* MgBiO3 (space group R3), point defect Ca_Mg (site 1 of 2), 1 of 8 replaced: PET-OMat-S (machine-learned potential) substitution energy -1.02 eV